Computed values

r²SCAN run on TlSbO₂ in I4̄, #82 finished: K0 = 18 GPa
HSE06 run on K₂BaOs₄O₁₂ in R3̄, #148 finished: calculated band gap = 2.1 eV